La3In2Ga2 in C2/m, (010) surface, 4.1 Å film; HSE12; calculated band gap 0.00 eV